Simulation summary

Crystal  Theory  Remark  Insulator density [g/cm³]  Insulator's optical permittivity
a-Al0.8Si0.2O0.36N0.83/GaN interface  r²SCAN  a learned potential made the glass  3.029  3.804
a-Sr0.8Y0.2O1.1/GaN interface  r²SCAN  a learned potential made the glass  4.396  3.366
a-Sr0.7Hf0.3O1.3/InGaSb2 interface  r²SCAN  a learned potential made the glass; this method failed its lab check  5.565  3.302
a-Nb0.7Mg0.3O2.05/1L-MoS2 interface  r²SCAN  a learned potential made the glass; this method failed its lab check  3.879  3.873
a-AlO1.09N0.27/Si3Ge interface  r²SCAN  a learned potential made the glass; this method failed its lab check  2.942  2.980
a-Sc0.8B0.2O1.5/InGaAs2 interface  r²SCAN  a learned potential made the glass; this method failed its lab check  3.402  3.839
amorphous Ti0.9Y0.1O1.95 on 4H-SiC  r²SCAN  a learned potential made the glass  3.487  4.427
amorphous AlScO3 on In2AsP  r²SCAN  a learned potential made the glass; this method failed its lab check  3.316  3.418
a-AlO0.6N0.6/1L-WSe2 interface  r²SCAN  a learned potential made the glass; this method failed its lab check  3.007  3.534
a-Al2O3/InSb interface  r²SCAN  a learned potential made the glass; this method failed its lab check  3.015  2.713
a-Al0.8Y0.2O1.5/Ge interface  r²SCAN  a learned potential made the glass; this method failed its lab check  3.554  2.969
a-Al0.8Be0.2O1.4/4H-SiC interface  r²SCAN  a learned potential made the glass  2.856  2.664
a-AlO1.09N0.27/4H-SiC interface  r²SCAN  a learned potential made the glass  2.942  2.980
a-Al0.7Ca0.3O1.35/SiGe3 interface  r²SCAN  a learned potential made the glass; this method failed its lab check  2.845  2.716
amorphous Al0.9Zn0.1O1.45 on monolayer WS2  r²SCAN  a learned potential made the glass; this method failed its lab check  3.270  2.810
amorphous Ti0.7Hf0.3O2 on GaN  r²SCAN  a learned potential made the glass  4.977  4.516
amorphous Al1O1.29N0.14 on InGaAs2  r²SCAN  a learned potential made the glass; this method failed its lab check  3.122  2.936
a-Ti0.9Zr0.1O1.71N0.19/SiGe interface  r²SCAN  a learned potential made the glass; this method failed its lab check  3.597  5.009
a-Ti0.9Si0.1O2/4H-SiC interface  r²SCAN  a learned potential made the glass  2.977  4.015
amorphous LaNbO4 on GaN  r²SCAN  a learned potential made the glass  5.164  4.076
amorphous Al0.8B0.2O1.5 on AlGaAs2  r²SCAN  a learned potential made the glass; this method failed its lab check  2.588  2.469
a-Al0.9Zn0.1O1.45/4H-SiC interface  r²SCAN  a learned potential made the glass  3.270  2.810
amorphous Al0.8Dy0.2O1.5 on GaN  r²SCAN  a learned potential made the glass  4.240  2.916
amorphous Nb2Zr2O9 on GaN  r²SCAN  a learned potential made the glass  4.504  4.308